TaRhO4 [I41md, No. 109] was studied in r²SCAN, where its non-polar reference's energy above the crystal equals 585 meV/atom.
Within r2SCAN+rVV10, WTe2 [R3m, No. 160] is found to have a non-polar reference's energy above the crystal of 185 meV/atom.
21R-SiC [R3m] was studied in r²SCAN, where its non-polar reference's energy above the crystal equals 697 meV/atom.
Within r2SCAN+rVV10, 3R-ZrCl2 [R3m] is found to have a non-polar reference's energy above the crystal of 144 meV/atom.
Within r²SCAN, IrAsP [P21, No. 4] is found to have a non-polar reference's energy above the crystal of 576 meV/atom.